{"formula": "hexagonal AlZr4C2As", "sg": "P-6m2", "xc": "PET-OMAD-S (machine-learned potential)", "shear modulus (VRH average) [GPa]": 83.08, "Hill-averaged Young's modulus [GPa]": 206.2, "C11 [GPa]": 230.7, "C12 [GPa]": 80.37, "C13 [GPa]": 88.57, "C33 [GPa]": 217.8}
{"formula": "trigonal ZnCd5Se4Te2", "sg": "P3m1", "xc": "PET-OMat-S (machine-learned potential)", "shear modulus (VRH average) [GPa]": 14.71, "Hill-averaged Young's modulus [GPa]": 39.41, "C11 [GPa]": 59.09, "C12 [GPa]": 32.22, "C13 [GPa]": 28.50, "C33 [GPa]": 73.87}
{"formula": "triclinic Mg4Sb5As3", "sg": "P1", "xc": "PET-OMat-S (machine-learned potential)", "shear modulus (VRH average) [GPa]": 13.81, "Hill-averaged Young's modulus [GPa]": 36.55, "highest Γ-point phonon frequency of the simulation cell [1/cm]": 277.8, "E_mix (ref. MgSb2 and MgAs2, both Pna21) [meV/atom]": 6.900, "ν (Hill average)": 0.323, "isotropic aggregate VP [km s⁻¹]": 3.679}
{"formula": "tetragonal AgTaZr", "sg": "P4/nmm", "xc": "PET-OMAD-S (machine-learned potential)", "shear modulus (VRH average) [GPa]": 45.85, "Hill-averaged Young's modulus [GPa]": 122.9, "C11 [GPa]": 163.5, "C12 [GPa]": 115.0, "C13 [GPa]": 105.0, "C33 [GPa]": 175.6}
{"formula": "tetragonal ZnCd2HgTe4", "sg": "I-4", "xc": "PET-MAD-S 1.6 (machine-learned potential)", "shear modulus (VRH average) [GPa]": 15.73, "Hill-averaged Young's modulus [GPa]": 41.79, "C11 [GPa]": 53.37, "C12 [GPa]": 34.04, "C13 [GPa]": 34.34, "C33 [GPa]": 53.02}
{"formula": "hexagonal Ru5Nb", "sg": "P-62m", "xc": "PET-OMAD-S (machine-learned potential)", "shear modulus (VRH average) [GPa]": 130.6, "Hill-averaged Young's modulus [GPa]": 339.9, "C11 [GPa]": 451.9, "C12 [GPa]": 197.1, "C13 [GPa]": 189.2, "C33 [GPa]": 517.9}
{"formula": "tetragonal Ag4Ni", "sg": "I4/m", "xc": "PET-OMat-S (machine-learned potential)", "shear modulus (VRH average) [GPa]": 24.51, "Hill-averaged Young's modulus [GPa]": 68.05, "C11 [GPa]": 129.0, "C12 [GPa]": 79.09, "C13 [GPa]": 95.80, "C33 [GPa]": 114.8}
{"formula": "tetragonal TlCs4Br5", "sg": "I4", "xc": "MACE-MPA-0 (machine-learned potential)", "shear modulus (VRH average) [GPa]": 4.69, "Hill-averaged Young's modulus [GPa]": 12.07, "C11 [GPa]": 20.48, "C12 [GPa]": 6.27, "C13 [GPa]": 3.75, "C33 [GPa]": 17.62}
{"formula": "orthorhombic Zr3Y", "sg": "Pmm2", "xc": "GGA-PBEsol", "shear modulus (VRH average) [GPa]": 40.90, "Hill-averaged Young's modulus [GPa]": 104.7, "Drude plasma energy ħω_p averaged over directions [eV]": 3.070, "direction-averaged ρλ [10⁻¹⁶ Ω m²]": 20.66, "ν (Hill average)": 0.280, "isotropic aggregate VP [km s⁻¹]": 4.628}
{"formula": "tetragonal CdK2O2", "sg": "I4/mmm", "xc": "GGA-PBEsol", "shear modulus (VRH average) [GPa]": 15.00, "Hill-averaged Young's modulus [GPa]": 39.07, "C11 [GPa]": 45.04, "C12 [GPa]": 17.93, "C13 [GPa]": 22.80}
{"formula": "tetragonal VNbTa2N4", "sg": "P4mm", "xc": "MACE-MPA-0 (machine-learned potential)", "remark": "not the ground state", "shear modulus (VRH average) [GPa]": 111.3, "Hill-averaged Young's modulus [GPa]": 297.7, "C11 [GPa]": 483.5, "C12 [GPa]": 317.5, "C13 [GPa]": 217.5, "C33 [GPa]": 357.5}
{"formula": "hexagonal BaGeSb", "sg": "P-6m2", "xc": "PET-MAD-S 1.6 (machine-learned potential)", "shear modulus (VRH average) [GPa]": 13.21, "Hill-averaged Young's modulus [GPa]": 35.60, "C11 [GPa]": 64.93, "C12 [GPa]": 54.44, "C13 [GPa]": 12.60, "C33 [GPa]": 68.54}
{"formula": "Ba2NbSnO6", "sg": "Fm-3m", "xc": "MACE-MPA-0 (machine-learned potential)", "shear modulus (VRH average) [GPa]": 71.22, "Hill-averaged Young's modulus [GPa]": 166.6, "C11 [GPa]": 185.7, "C12 [GPa]": 33.09, "C44 [GPa]": 68.02, "ν (Hill average)": 0.169}
{"formula": "MgHg4STe4", "sg": "I-4m2", "xc": "MACE-MPA-0 (machine-learned potential)", "shear modulus (VRH average) [GPa]": 14.04, "Hill-averaged Young's modulus [GPa]": 37.43, "C11 [GPa]": 63.10, "C12 [GPa]": 18.55, "C13 [GPa]": 31.25, "C33 [GPa]": 46.95}
{"formula": "tetragonal Ru2TiGe", "sg": "P4/mmm", "xc": "GAM", "shear modulus (VRH average) [GPa]": 143.4, "Hill-averaged Young's modulus [GPa]": 353.8, "C11 [GPa]": 393.1, "C12 [GPa]": 135.7, "C13 [GPa]": 134.4, "C33 [GPa]": 394.2}
{"formula": "In6Te3SeS2", "sg": "P1", "xc": "SevenNet-l3i5+D3(BJ) (machine-learned potential)", "shear modulus (VRH average) [GPa]": 10.93, "Hill-averaged Young's modulus [GPa]": 28.20, "highest Γ-point phonon frequency of the simulation cell [1/cm]": 240.1, "E_mix (ref. In2TeSe and In2TeS, both Cm) [meV/atom]": 0.245, "ν (Hill average)": 0.290}
{"formula": "monoclinic SnHfO4", "sg": "P21/c", "xc": "PET-OMAD-S (machine-learned potential)", "shear modulus (VRH average) [GPa]": 80.77, "Hill-averaged Young's modulus [GPa]": 213.4, "ν (Hill average)": 0.321, "isotropic aggregate VP [km s⁻¹]": 6.142, "transverse sound velocity vt of the polycrystalline aggregate [km s⁻¹]": 3.152, "elastic Debye temperature θD [K]": 455.4}
{"formula": "trigonal CuPdV2S4", "sg": "P-3m1", "xc": "PET-MAD-S 1.6 (machine-learned potential)", "shear modulus (VRH average) [GPa]": 44.68, "Hill-averaged Young's modulus [GPa]": 117.9, "C11 [GPa]": 169.9, "C12 [GPa]": 48.51, "C13 [GPa]": 52.68, "C33 [GPa]": 403.1}
{"formula": "trigonal HgCd5S4Te2", "sg": "P3m1", "xc": "Stillinger-Weber (force field)", "shear modulus (VRH average) [GPa]": 27.56, "Hill-averaged Young's modulus [GPa]": 70.64, "C11 [GPa]": 89.53, "C12 [GPa]": 35.66, "C13 [GPa]": 33.67, "C33 [GPa]": 100.4}
{"formula": "orthorhombic AgLiPd2Ti2", "sg": "Amm2", "xc": "MACE-MPA-0 (machine-learned potential)", "shear modulus (VRH average) [GPa]": 36.75, "Hill-averaged Young's modulus [GPa]": 99.39, "ν (Hill average)": 0.352, "isotropic aggregate VP [km s⁻¹]": 4.686, "transverse sound velocity vt of the polycrystalline aggregate [km s⁻¹]": 2.237, "elastic Debye temperature θD [K]": 297.5}
{"formula": "tetragonal rubidium tellurate (Rb2TeO4)", "sg": "I-42m", "xc": "LDA", "shear modulus (VRH average) [GPa]": 2.43, "Hill-averaged Young's modulus [GPa]": 7.00, "C11 [GPa]": 30.34, "C12 [GPa]": 21.35, "C13 [GPa]": 17.02}
{"formula": "tetragonal HfZnAg2Te4", "sg": "I-42m", "xc": "PET-MAD-S 1.6 (machine-learned potential)", "shear modulus (VRH average) [GPa]": 7.54, "Hill-averaged Young's modulus [GPa]": 21.46, "C11 [GPa]": 52.96, "C12 [GPa]": 45.41, "C13 [GPa]": 42.29, "C33 [GPa]": 52.38}
{"formula": "orthorhombic Ga3Mo3Nb3Ti2Sc", "sg": "Cmm2", "xc": "PET-OMAD-S (machine-learned potential)", "shear modulus (VRH average) [GPa]": 63.19, "Hill-averaged Young's modulus [GPa]": 165.9, "highest Γ-point phonon frequency of the simulation cell [1/cm]": 286.0, "E_mix (ref. TiNbMoGa and ScNbMoGa, both P4mm) [meV/atom]": 7.720, "ν (Hill average)": 0.313, "isotropic aggregate VP [km s⁻¹]": 5.439}
{"formula": "orthorhombic VBi2O5", "sg": "Cmc21", "xc": "PET-OMat-S (machine-learned potential)", "shear modulus (VRH average) [GPa]": 37.10, "Hill-averaged Young's modulus [GPa]": 87.72, "ν (Hill average)": 0.182, "isotropic aggregate VP [km s⁻¹]": 3.598, "transverse sound velocity vt of the polycrystalline aggregate [km s⁻¹]": 2.243, "elastic Debye temperature θD [K]": 295.4}